Simulation summary

| compound | symmetry | case | functional | remark | result |
|---|---|---|---|---|---|
| orthorhombic Zn₂InPN₄ | Pmn2₁, #31 | - | r2SCAN+rVV10 | no self-trapped carrier was found | hole self-trapping energy 0.00 eV |
| Y2GaGe | P21/m | - | DFT-r2SCAN | the magnetic order is undecided | largest atomic moment 0.08 μB; magnetisation 0.06 T; size of the spin polarisation at Fermi level 16 %; lead of parallel spins over the best other order 2 meV per magnetic atom |
| monoclinic CuSn₂Sb₃ | Cc, #9 | - | r2SCAN+rVV10, with faces that a learned potential relaxed and DFT didn't | - | formation energy of a 5 nm particle, from slabs that a learned potential relaxed and DFT didn't 0.189 eV per atom |
| hexagonal V₃GeC₂ | P6₃/mmc, #194 | - | DFT-r2SCAN | - | volume 10.8 Å³/atom |
| cubic CdZn₇Se₈ | F4̄3m, #216 | (1 0 0) face | DFT-r2SCAN | - | surface energy 0.54 J/m2 |
| orthorhombic Pb₅Bi₃ | Amm2, #38 | - | r2SCAN+rVV10 | - | volume 31.6 Å³/atom |
| Hf6BeBi2 | P-62m | (10-10) surface | RPBE | - | adsorption energy of H by RPBE -1.13 eV |
| monoclinic Ir₂Ge₅ | C2/c, #15 | N in an interstitial position (Nᵢ) | DFT-r2SCAN | - | binding energy of one added N atom -1.59 eV; volume that one added N atom takes up 8.7 Å³; change of the cell's net moment with one N atom added 0.00 μB |
| monoclinic Ba₁₅SrO₄F₂₄ | Cm, #8 | (2 0 1) face | DFT-r2SCAN | - | surface energy 0.38 J/m2 |
| tetragonal SiS2 | I-42d | Ta on Si's site | the study of a defect (r2SCAN, against HSE06's band edges) | - | defect's formation energy in mid-gap, under the growth that favours it 1.76 eV |
| monoclinic Hf₆C₅N | C2/m, #12 | neutral N-site vacancy (V(N)) | DFT-r2SCAN | - | change of the net moment by a vacancy 0.00 μB |
| orthorhombic CaInBr₃ | Cmcm, #63 | (0 1 1) face | r2SCAN+rVV10 | - | surface energy 0.25 J/m2 |